Relaxed structures from a DFT study of these cases:
- an O vacancy with added 2 H near the interface of GeO2 on Ge(001)
- an O vacancy near the interface of GeO2 on Ge(001)

They can include metastable forms and reference structures, such as a clean host or a free molecule. Learned potentials proposed many of the starting structures, and made any amorphous part.

A periodic cell (Ge124H8O62, charge +2), relaxed in r2SCAN:
194
Lattice="11.3532 0 0 0 11.3532 0 0.4811 -0.3806 28.5721" pbc="T T T"
O 4.977 4.831 0.094
H 4.322 9.284 0.06
O 5.751 0.589 0.586
O 3.145 2.813 0.812
O 8.557 8.215 0.76
H 11.131 5.411 1.015
Ge 7.193 1.366 1.312
Ge 2.014 7.434 1.307
Ge 9.746 9.455 1.295
Ge 1.96 1.637 1.447
Ge 4.261 4.018 1.5
Ge 10.166 4.344 1.528
Ge 3.849 9.164 1.492
Ge 7.437 7.103 1.653
Ge 8.584 11.171 2.634
Ge 2.926 5.615 2.747
Ge 0.168 8.386 2.661
Ge 3.037 11.168 2.714
Ge 0.161 2.731 2.751
Ge 5.896 2.783 2.826
Ge 5.72 8.341 2.857
Ge 8.725 5.582 3.018
Ge 10.052 1.24 4.08
Ge 1.504 9.864 4.149
Ge 4.478 1.243 4.156
Ge 1.533 4.177 4.19
Ge 7.175 9.843 4.166
Ge 7.244 4.156 4.311
Ge 4.382 6.889 4.274
Ge 10.198 7.027 4.265
Ge 3.004 2.704 5.529
Ge 8.689 2.669 5.591
Ge 2.942 8.402 5.574
Ge 8.66 8.437 5.567
Ge 11.445 11.236 5.588
Ge 5.796 5.524 5.71
Ge 0.182 5.561 5.68
Ge 5.839 11.238 5.652
Ge 1.552 1.309 6.965
Ge 10.083 4.114 7.023
Ge 7.258 7.003 7.011
Ge 4.384 9.802 7.007
Ge 10.051 9.822 7.042
Ge 7.27 1.289 7.051
Ge 4.378 4.077 7.061
Ge 1.589 6.981 7.066
Ge 0.16 2.708 8.43
Ge 8.654 5.552 8.411
Ge 5.818 8.394 8.43
Ge 11.482 8.384 8.443
Ge 2.96 11.235 8.391
Ge 5.828 2.686 8.457
Ge 2.991 5.537 8.471
Ge 8.658 11.23 8.484
Ge 4.375 1.27 9.843
Ge 7.241 4.147 9.836
Ge 1.571 9.806 9.827
Ge 10.104 1.296 9.87
Ge 1.558 4.113 9.88
Ge 4.429 6.961 9.865
Ge 10.063 6.952 9.86
Ge 7.219 9.804 9.881
Ge 8.677 2.754 11.24
Ge 2.989 2.689 11.29
Ge 5.827 5.531 11.282
Ge 11.485 5.532 11.28
Ge 3.002 8.399 11.252
Ge 8.642 8.37 11.283
Ge 5.751 11.199 11.275
Ge 11.526 11.201 11.258
Ge 7.188 1.342 12.57
Ge 1.577 6.981 12.647
Ge 1.599 1.223 12.701
Ge 4.396 4.134 12.715
Ge 10.083 4.124 12.727
Ge 7.216 6.947 12.71
Ge 10.107 9.786 12.663
Ge 4.36 9.792 12.763
Ge 8.613 -0.079 13.899
Ge 11.538 2.644 14.068
Ge 5.791 2.67 14.102
Ge 2.946 5.55 14.11
Ge 8.67 5.588 14.13
Ge 11.546 8.359 14.106
Ge 2.947 -0.172 14.246
Ge 5.79 8.35 14.152
Ge 10.053 1.2 15.381
Ge 7.305 9.836 15.355
Ge 1.565 4.079 15.495
Ge 7.29 4.077 15.487
Ge 10.155 6.944 15.55
Ge 4.465 1.218 15.604
Ge 4.239 7.062 15.641
Ge 1.503 9.734 15.713
Ge 9.14 8.887 16.633
Ge 5.568 5.302 16.693
Ge 8.956 2.845 16.793
Ge 10.873 10.74 16.762
Ge 6.007 -0.185 16.87
Ge 3.236 2.926 16.884
Ge 11.319 5.258 16.89
O 10.029 4.125 17.339
Ge 2.926 8.434 17.302
O 4.471 4.137 17.404
H 6.875 0.676 17.785
H 0.561 5.658 18.222
O 8.408 8.554 18.29
Ge 4.689 9.781 18.346
O 10.891 0.204 18.357
O 8.423 2.186 18.359
O 2.501 2.409 18.411
O 2.187 7.438 18.656
Ge 6.497 7.187 19.139
O 3.97 -0.253 19.278
O 10.797 7.489 19.473
O 5.555 8.655 19.451
O 6.815 4.09 19.572
O 1.18 9.764 19.723
Ge 8.279 3.092 19.833
Ge 9.361 8.431 19.754
Ge 1.09 8.027 19.892
Ge 11.183 10.864 19.92
Ge 2.616 2.959 20.059
O 9.67 4.07 20.185
O 3.861 4.206 20.189
O 1.166 3.805 20.482
O 9.77 9.946 20.49
O 8.039 7.537 20.556
Ge 5.496 4.372 20.694
O 5.696 6.172 20.8
Ge 4.008 0.24 20.939
O 11.594 0.799 20.974
O 2.961 1.621 21.117
O 8.045 2.001 21.17
O 5.652 0.703 21.319
Ge 10.997 3.938 21.322
H 5.07 6.726 21.301
H 8.073 7.216 21.477
O 1.39 7.611 21.557
O 3.523 10.215 21.887
Ge 6.587 1.926 22.131
O 10.937 5.501 22.056
O 5.862 3.54 22.168
O 10.707 2.785 22.586
O 5.618 8.332 22.575
Ge 11.305 1.146 22.673
Ge 0.505 6.746 22.826
O 10.137 0.011 23.234
Ge 4.413 9.495 23.201
O 7.791 6.598 23.587
O 10.507 7.607 23.597
O 1.378 1.035 23.667
O 3.447 2.942 23.675
O 6.973 1.571 23.769
O 1.766 6.222 23.914
Ge 6.154 7.224 23.866
O 4.734 6.153 24.009
O 5.067 10.837 24.095
H 4.034 3.531 24.164
O 3.244 8.617 24.152
O 7.964 10.387 24.549
Ge 2.147 2.281 24.633
Ge 9.309 6.783 24.618
Ge 3.224 6.927 24.616
Ge 6.591 0.109 24.651
Ge 9.563 -0.26 24.879
O 0.971 3.542 24.886
O 10.082 5.279 25.051
O 6.093 8.314 25.221
O 10.457 9.769 25.555
H 9.534 0.997 25.722
Ge 11.233 4.322 25.988
O 8.764 7.631 26.049
O 2.848 1.555 26.054
O 6.444 0.66 26.296
O 3.13 6.674 26.334
O 1.675 10.259 26.402
Ge 7.138 8.033 26.599
O 10.348 3.026 26.772
O 0.516 7.744 26.818
Ge 11.547 9.456 26.863
Ge 2.669 0.159 27.077
O 0.847 5.12 27.214
O 6.408 6.602 27.258
O 4.206 10.73 27.401
Ge 1.739 6.634 27.45
O 8.099 4.349 27.643
O 6.958 9.479 27.553
Ge 5.935 10.935 27.568
Ge 9.334 3.222 28.209
Ge 6.93 5.4 28.442
O 10.837 9.884 28.406
O 1.788 0.61 28.514
O 8.583 1.646 28.506

A periodic cell (Ge124H8O62, charge +2), relaxed in r2SCAN:
194
Lattice="11.3532 0 0 0 11.3532 0 0.4811 -0.3806 28.5721" pbc="T T T"
O 4.985 4.842 0.087
H 4.354 9.245 0.077
O 5.765 0.594 0.588
O 3.142 2.839 0.806
O 8.539 8.234 0.779
H 11.107 5.443 1.021
Ge 7.194 1.38 1.323
Ge 2.016 7.448 1.324
Ge 9.729 9.473 1.305
Ge 1.951 1.662 1.426
Ge 4.262 4.039 1.496
Ge 10.157 4.369 1.545
Ge 3.85 9.173 1.502
Ge 7.421 7.117 1.661
Ge 8.584 11.194 2.648
Ge 0.164 8.411 2.661
Ge 3.032 11.193 2.698
Ge 0.163 2.756 2.752
Ge 5.893 2.806 2.828
Ge 2.933 5.635 2.755
Ge 5.714 8.359 2.873
Ge 8.714 5.607 3.031
Ge 10.05 1.272 4.085
Ge 1.499 9.896 4.145
Ge 4.466 1.271 4.151
Ge 1.532 4.203 4.192
Ge 7.169 9.869 4.173
Ge 7.232 4.182 4.321
Ge 4.376 6.912 4.289
Ge 10.191 7.058 4.268
Ge 3.001 2.736 5.531
Ge 8.685 2.701 5.595
Ge 2.936 8.435 5.575
Ge 8.657 8.471 5.57
Ge 11.444 11.269 5.59
Ge 0.179 5.594 5.678
Ge 5.793 5.556 5.724
Ge 5.831 11.271 5.65
Ge 1.547 1.348 6.967
Ge 10.078 4.153 7.022
Ge 7.254 7.046 7.015
Ge 4.377 9.839 7.006
Ge 10.045 9.86 7.043
Ge 7.261 1.323 7.052
Ge 4.369 4.112 7.069
Ge 1.581 7.018 7.068
Ge 2.957 -0.077 8.389
Ge 0.156 2.753 8.43
Ge 8.653 5.599 8.409
Ge 5.816 8.443 8.433
Ge 11.474 8.423 8.443
Ge 8.652 -0.083 8.486
Ge 5.823 2.724 8.459
Ge 2.983 5.58 8.477
Ge 4.365 1.316 9.845
Ge 7.237 4.196 9.826
Ge 1.567 9.849 9.819
Ge 10.099 1.341 9.867
Ge 1.544 4.162 9.888
Ge 4.427 7.01 9.863
Ge 10.055 6.997 9.866
Ge 7.208 9.859 9.893
Ge 11.527 -0.105 11.249
Ge 8.674 2.809 11.229
Ge 2.999 8.453 11.243
Ge 5.744 -0.086 11.291
Ge 2.98 2.738 11.291
Ge 5.826 5.577 11.274
Ge 11.477 5.587 11.294
Ge 8.633 8.42 11.284
Ge 7.177 1.434 12.578
Ge 1.587 7.036 12.646
Ge 10.105 9.842 12.65
Ge 1.59 1.272 12.705
Ge 4.386 4.19 12.706
Ge 10.064 4.171 12.733
Ge 7.206 6.995 12.707
Ge 4.343 9.853 12.763
Ge 8.613 -0.003 13.864
Ge 11.519 2.684 14.068
Ge 5.796 2.785 14.129
Ge 2.967 5.617 14.107
Ge 8.654 5.638 14.14
Ge 5.761 8.395 14.132
Ge 11.56 8.426 14.089
Ge 2.937 -0.11 14.266
Ge 7.303 9.886 15.273
Ge 10.018 1.265 15.388
Ge 1.55 4.152 15.465
Ge 10.176 6.993 15.511
Ge 4.51 1.272 15.603
Ge 7.231 4.214 15.563
Ge 4.243 7.093 15.655
Ge 1.477 9.803 15.728
Ge 9.127 8.927 16.536
Ge 6.026 -0.188 16.844
Ge 8.897 2.917 16.785
Ge 3.2 2.96 16.848
Ge 10.815 10.782 16.754
Ge 11.304 5.303 16.886
Ge 5.739 5.643 16.956
O 9.992 4.189 17.309
Ge 2.868 8.445 17.288
O 4.443 4.323 17.525
H 6.885 0.633 17.804
O 8.34 8.547 18.12
H 0.568 5.643 18.224
Ge 4.683 9.751 18.271
O 10.732 0.178 18.377
O 8.356 2.253 18.353
O 2.471 2.512 18.403
H 4.353 4.237 18.527
O 2.118 7.444 18.633
O 4.052 -0.241 19.22
Ge 6.485 7.135 19.179
O 10.697 7.427 19.387
O 5.587 8.645 19.36
O 6.997 4.239 19.706
Ge 9.181 8.277 19.651
O 1.041 9.731 19.69
Ge 0.963 7.992 19.849
Ge 8.395 3.116 19.856
Ge 10.997 10.765 19.916
O 4.153 3.916 20.018
Ge 2.685 2.866 20.099
O 9.932 3.882 20.084
O 7.894 7.277 20.298
O 9.605 9.792 20.433
O 1.393 3.848 20.686
O 5.478 6.222 20.674
Ge 5.642 4.428 20.797
Ge 4.092 0.175 20.898
O 11.444 0.703 20.968
O 2.92 1.466 21.087
O 5.678 0.823 21.246
O 8.102 2.075 21.223
Ge 11.121 3.89 21.363
H 5.423 6.892 21.433
O 1.276 7.603 21.524
O 3.706 10.062 21.75
O 10.927 5.443 22.075
Ge 6.633 1.95 22.161
O 5.917 3.59 22.277
O 10.791 2.749 22.621
O 5.669 8.065 22.563
Ge 11.264 1.07 22.671
Ge 0.459 6.727 22.826
Ge 4.517 9.342 23.116
O 10.043 0.02 23.273
O 1.349 0.919 23.649
O 3.433 2.819 23.615
O 10.468 7.539 23.643
O 7.012 1.511 23.774
O 7.757 6.316 23.832
O 1.752 6.208 23.893
O 5.179 10.729 23.927
Ge 6.173 7.048 23.97
H 3.965 3.479 24.077
O 4.71 6.041 24.114
O 3.3 8.559 24.079
Ge 6.613 0.042 24.644
Ge 2.143 2.164 24.599
Ge 3.204 6.891 24.62
Ge 9.315 6.695 24.696
O 7.99 10.329 24.662
Ge 9.585 -0.296 24.944
O 1.026 3.457 24.928
O 10.152 5.23 25.133
O 6.119 8.282 25.198
O 10.575 9.757 25.514
H 9.566 0.938 25.82
O 2.879 1.394 25.976
Ge 11.302 4.254 26.035
O 8.806 7.651 26.081
O 6.354 0.629 26.26
O 3.094 6.742 26.345
O 1.746 10.079 26.538
Ge 7.165 8.039 26.594
O 10.39 2.983 26.825
O 11.779 7.66 26.926
Ge 11.538 9.387 26.904
Ge 2.668 0.085 27.1
O 0.946 5.046 27.24
O 6.427 6.601 27.238
Ge 1.736 6.611 27.488
O 6.966 9.479 27.549
O 4.207 10.7 27.484
O 8.118 4.358 27.644
Ge 5.934 10.925 27.581
Ge 9.342 3.225 28.228
Ge 6.941 5.409 28.436
O 10.772 9.899 28.393
O 1.772 0.655 28.485
O 8.574 1.656 28.511

A periodic cell (Ge124H8O62, charge +2), relaxed in r2SCAN:
194
Lattice="11.3532 0 0 0 11.3532 0 0.4811 -0.3806 28.5721" pbc="T T T"
O 4.984 4.82 0.087
H 4.354 9.264 0.07
O 5.769 0.567 0.596
O 3.132 2.827 0.807
O 8.538 8.223 0.772
H 11.108 5.441 1.01
Ge 7.19 1.376 1.322
Ge 2.019 7.441 1.287
Ge 9.729 9.465 1.285
Ge 1.949 1.649 1.438
Ge 4.253 4.027 1.496
Ge 10.155 4.368 1.53
Ge 3.849 9.174 1.492
Ge 7.42 7.109 1.66
Ge 0.165 8.403 2.638
Ge 8.585 11.19 2.636
Ge 0.154 2.755 2.744
Ge 2.924 5.636 2.741
Ge 3.031 11.187 2.707
Ge 5.885 2.8 2.826
Ge 5.711 8.358 2.864
Ge 8.714 5.602 3.026
Ge 10.039 1.274 4.078
Ge 1.488 9.891 4.137
Ge 4.46 1.271 4.155
Ge 1.521 4.208 4.182
Ge 7.161 9.873 4.162
Ge 7.222 4.185 4.313
Ge 4.364 6.916 4.277
Ge 10.187 7.061 4.256
Ge 2.987 2.742 5.524
Ge 8.671 2.704 5.589
Ge 2.923 8.437 5.569
Ge 8.647 8.475 5.559
Ge 5.824 11.271 5.648
Ge 11.432 11.271 5.581
Ge 0.169 5.598 5.671
Ge 5.779 5.562 5.715
Ge 7.245 1.332 7.049
Ge 1.53 1.357 6.959
Ge 10.059 4.164 7.015
Ge 7.236 7.056 7.005
Ge 4.36 9.846 7
Ge 10.027 9.868 7.035
Ge 4.351 4.122 7.06
Ge 1.566 7.024 7.063
Ge 2.938 -0.067 8.382
Ge 11.489 2.764 8.424
Ge 8.633 5.612 8.402
Ge 11.455 8.432 8.434
Ge 5.798 8.453 8.428
Ge 8.635 -0.073 8.481
Ge 5.801 2.735 8.451
Ge 2.966 5.59 8.473
Ge 4.339 1.332 9.84
Ge 7.211 4.21 9.817
Ge 1.542 9.862 9.81
Ge 10.078 1.354 9.863
Ge 1.517 4.179 9.883
Ge 4.406 7.023 9.86
Ge 10.029 7.016 9.859
Ge 7.184 9.877 9.888
Ge 11.501 -0.094 11.245
Ge 8.648 2.827 11.218
Ge 2.971 8.469 11.235
Ge 5.719 -0.065 11.288
Ge 2.947 2.752 11.285
Ge 5.802 5.589 11.272
Ge 11.448 5.609 11.291
Ge 8.609 8.443 11.279
Ge 7.153 1.459 12.574
Ge 1.549 7.065 12.644
Ge 1.558 1.284 12.701
Ge 4.347 4.206 12.697
Ge 10.031 4.191 12.726
Ge 7.184 7.015 12.697
Ge 10.073 9.867 12.656
Ge 4.311 9.873 12.752
Ge 8.582 0.028 13.874
Ge 11.474 2.693 14.059
Ge 5.764 2.809 14.119
Ge 2.922 5.638 14.092
Ge 8.634 5.67 14.139
Ge 5.731 8.415 14.109
Ge 11.53 8.461 14.103
Ge 2.907 -0.091 14.265
Ge 7.267 9.901 15.261
Ge 9.97 1.307 15.417
Ge 1.499 4.163 15.444
Ge 7.159 4.282 15.546
Ge 10.154 7.018 15.528
Ge 4.489 1.285 15.594
Ge 4.2 7.123 15.617
Ge 1.429 9.857 15.749
Ge 9.096 8.964 16.53
Ge 5.987 -0.193 16.847
Ge 3.168 2.981 16.808
Ge 8.81 2.988 16.765
Ge 10.751 10.826 16.802
Ge 11.265 5.303 16.893
Ge 5.67 5.71 16.964
O 9.896 4.253 17.333
Ge 2.821 8.451 17.255
O 4.384 4.36 17.481
H 6.847 0.617 17.815
O 8.298 8.66 18.113
H 0.57 5.555 18.229
Ge 4.634 9.742 18.274
O 8.205 2.374 18.358
O 2.471 2.531 18.384
O 10.525 0.145 18.462
H 4.483 4.112 18.454
O 2.066 7.381 18.545
O 4.03 -0.25 19.236
Ge 6.194 7.043 19.28
O 10.613 7.296 19.312
O 5.527 8.652 19.396
O 0.907 9.633 19.483
Ge 9.108 8.171 19.582
Ge 0.88 7.906 19.742
Ge 8.66 2.997 19.892
O 4.48 3.603 19.888
Ge 10.902 10.646 19.94
O 10.26 3.61 20.002
Ge 2.837 2.839 20.057
O 7.435 4.434 20.059
O 7.848 7.027 20.098
H 7.842 5.355 20.157
O 9.57 9.605 20.505
O 1.661 3.929 20.722
O 5.39 6.128 20.652
Ge 5.692 4.452 20.847
Ge 4.116 0.162 20.915
O 11.506 0.484 21.029
O 2.959 1.467 21.093
O 5.735 0.755 21.243
O 8.182 1.997 21.216
Ge 11.373 3.836 21.355
O 1.198 7.616 21.434
O 3.658 10.122 21.821
O 10.977 5.383 21.988
Ge 6.689 1.889 22.145
O 5.993 3.532 22.261
O 10.992 2.681 22.572
O 5.778 8.332 22.589
Ge 11.346 0.974 22.702
Ge 0.451 6.714 22.759
Ge 4.517 9.425 23.174
O 10.026 0.07 23.322
O 3.448 2.807 23.64
O 10.447 7.501 23.566
O 1.411 0.845 23.707
O 7.752 6.368 23.731
O 7.064 1.494 23.767
O 1.768 6.22 23.799
Ge 6.179 7.151 23.847
O 4.73 6.111 23.967
O 5.101 10.83 24.036
H 3.977 3.462 24.113
O 3.288 8.592 24.086
Ge 3.223 6.901 24.54
Ge 2.158 2.15 24.625
Ge 9.291 6.681 24.64
Ge 6.606 0.058 24.672
O 7.965 10.316 24.655
O 1.018 3.437 24.911
Ge 9.557 -0.315 24.976
O 10.144 5.213 25.065
O 6.088 8.25 25.21
O 10.562 9.724 25.494
H 9.526 0.884 25.897
O 2.878 1.445 26.043
Ge 11.283 4.247 26.001
O 8.787 7.604 26.049
O 6.414 0.651 26.297
O 3.099 6.661 26.259
O 1.738 10.112 26.496
Ge 7.15 8.01 26.577
O 10.369 2.981 26.799
O 0.464 7.661 26.873
Ge 11.551 9.382 26.875
Ge 2.683 0.081 27.105
O 0.914 5.045 27.212
O 6.409 6.601 27.276
Ge 1.758 6.59 27.426
O 4.228 10.688 27.445
O 6.981 9.463 27.53
O 8.112 4.358 27.636
Ge 5.955 10.912 27.579
Ge 9.336 3.224 28.214
Ge 6.935 5.396 28.444
O 10.778 9.875 28.368
O 1.786 0.597 28.511
O 8.57 1.656 28.512

A periodic cell (Ge124H8O62), relaxed in r2SCAN:
194
Lattice="11.3532 0 0 0 11.3532 0 0.4811 -0.3806 28.5721" pbc="T T T"
O 4.966 4.845 0.089
H 4.31 9.276 0.054
O 5.896 0.42 0.5
O 3.133 2.83 0.808
O 8.55 8.259 0.772
H 11.098 5.44 0.992
Ge 7.219 1.328 1.277
Ge 2.043 7.424 1.319
Ge 9.749 9.478 1.305
Ge 1.936 1.663 1.437
Ge 4.262 4.028 1.495
Ge 10.143 4.376 1.53
Ge 3.84 9.182 1.487
Ge 7.399 7.132 1.58
Ge 0.173 8.386 2.643
Ge 3.01 11.185 2.7
Ge 8.602 11.19 2.656
Ge 0.149 2.768 2.75
Ge 5.892 2.757 2.781
Ge 2.942 5.623 2.765
Ge 5.711 8.361 2.841
Ge 8.674 5.617 2.984
Ge 4.454 1.261 4.14
Ge 10.05 1.276 4.089
Ge 1.486 9.878 4.139
Ge 1.522 4.204 4.196
Ge 10.162 7.051 4.24
Ge 7.162 9.864 4.16
Ge 7.219 4.159 4.275
Ge 4.383 6.916 4.278
Ge 2.989 2.728 5.529
Ge 8.669 2.702 5.583
Ge 2.929 8.428 5.57
Ge 8.643 8.464 5.565
Ge 5.817 11.263 5.64
Ge 11.437 11.259 5.586
Ge 5.791 5.536 5.697
Ge 0.151 5.595 5.667
Ge 1.536 1.337 6.966
Ge 7.241 1.324 7.041
Ge 10.055 4.151 7.018
Ge 7.239 7.024 7.003
Ge 4.362 9.836 7.003
Ge 10.029 9.857 7.04
Ge 4.36 4.11 7.059
Ge 1.56 7.017 7.058
Ge 2.941 -0.085 8.397
Ge 11.487 2.746 8.421
Ge 8.636 5.592 8.417
Ge 5.796 8.425 8.419
Ge 11.459 8.423 8.446
Ge 8.628 -0.085 8.476
Ge 5.807 2.721 8.462
Ge 2.963 5.575 8.464
Ge 4.35 1.309 9.85
Ge 7.211 4.197 9.842
Ge 1.546 9.847 9.836
Ge 10.067 1.345 9.862
Ge 1.526 4.156 9.873
Ge 4.391 7.013 9.86
Ge 10.041 6.993 9.869
Ge 7.192 9.837 9.871
Ge 11.488 -0.099 11.249
Ge 8.651 2.807 11.247
Ge 5.726 -0.126 11.274
Ge 2.957 2.742 11.283
Ge 5.787 5.592 11.278
Ge 11.472 5.585 11.292
Ge 2.964 8.439 11.274
Ge 8.612 8.412 11.283
Ge 7.143 1.392 12.554
Ge 1.554 1.281 12.692
Ge 4.336 4.208 12.701
Ge 10.058 4.19 12.736
Ge 1.557 7.014 12.695
Ge 7.179 7.007 12.714
Ge 10.083 9.832 12.66
Ge 4.337 9.826 12.782
Ge 8.589 -0.019 13.873
Ge 5.772 2.78 14.045
Ge 11.52 2.715 14.083
Ge 8.608 5.625 14.133
Ge 11.513 8.417 14.132
Ge 2.896 -0.119 14.227
Ge 2.957 5.634 14.178
Ge 5.726 8.358 14.195
Ge 7.26 9.902 15.309
Ge 10.008 1.276 15.364
Ge 4.357 1.383 15.505
Ge 1.528 4.156 15.542
Ge 7.071 4.267 15.473
Ge 10.067 7.034 15.562
Ge 1.502 9.779 15.742
Ge 4.386 6.918 15.771
Ge 8.787 2.976 16.609
Ge 5.892 -0.035 16.685
Ge 9.084 9.012 16.657
Ge 10.847 10.823 16.757
Ge 11.212 5.319 16.886
Ge 3.227 3.048 16.961
O 9.883 4.2 17.259
Ge 5.75 5.42 17.265
Ge 2.926 8.358 17.276
O 4.501 4.116 17.5
H 6.726 0.761 17.689
O 8.242 2.324 18.216
Ge 4.567 9.99 18.18
H 0.397 5.639 18.265
O 8.323 8.817 18.289
O 10.836 0.274 18.371
O 2.524 2.591 18.552
O 2.034 7.416 18.585
H 6.746 9.411 18.85
H 6.842 4.674 19.084
O 3.791 -0.113 19.174
O 5.885 9.426 19.327
O 10.576 7.531 19.456
O 1.088 9.717 19.64
Ge 8.559 2.981 19.763
Ge 0.902 7.989 19.81
Ge 9.131 8.487 19.827
O 7.065 4.154 19.926
Ge 11.134 10.849 19.899
O 10.067 3.765 20.035
Ge 2.873 3.035 20.195
O 4.178 4.24 20.38
Ge 6.083 7.484 20.441
O 9.715 10.003 20.507
Ge 4.136 0.201 20.842
O 7.885 7.753 20.766
O 1.486 3.848 20.863
O 0.36 0.718 20.979
O 8.271 1.83 21.02
O 5.86 0.447 21.125
O 3.271 1.667 21.209
Ge 5.683 4.332 21.212
Ge 11.185 3.832 21.401
O 1.236 7.555 21.476
O 3.666 10.142 21.751
O 6.124 5.864 21.852
Ge 6.847 1.57 22
O 10.884 5.374 22.102
O 6.048 3.088 22.323
O 5.674 8.197 22.354
O 10.753 2.661 22.612
Ge 11.389 1.033 22.67
Ge 0.41 6.709 22.788
Ge 4.521 9.373 23.07
O 10.253 -0.132 23.244
Ge 6.138 6.772 23.531
O 1.488 0.974 23.635
O 7.383 1.13 23.573
O 10.411 7.525 23.579
O 3.508 2.987 23.75
O 7.788 6.147 23.803
O 1.672 6.259 23.92
O 4.577 5.971 23.984
O 3.292 8.563 23.988
O 5.222 10.688 23.971
H 3.881 3.758 24.198
Ge 6.758 -0.144 24.585
Ge 2.195 2.242 24.617
Ge 9.275 6.649 24.629
Ge 3.187 6.905 24.555
O 8.105 10.101 24.648
O 6.084 8.037 24.836
O 0.982 3.457 24.884
Ge 9.679 10.905 24.877
O 10.189 5.255 25.151
O 10.669 9.638 25.515
H 9.601 0.801 25.733
O 2.849 1.466 26.031
Ge 11.319 4.27 26.029
O 8.729 7.577 26.021
O 6.5 0.549 26.167
O 3.099 6.807 26.296
Ge 7.019 7.889 26.302
O 1.787 10.076 26.57
O 10.412 2.996 26.827
Ge 11.586 9.367 26.95
Ge 2.668 0.121 27.108
O 6.322 6.489 27.082
O 11.8 7.646 27.077
O 1.023 5.019 27.216
O 6.752 9.301 27.297
Ge 1.8 6.588 27.483
O 4.231 10.803 27.476
Ge 5.969 10.864 27.47
O 8.09 4.321 27.626
Ge 9.341 3.223 28.211
Ge 6.906 5.419 28.344
O 10.777 9.931 28.399
O 1.756 0.648 28.5
O 8.604 1.639 28.488
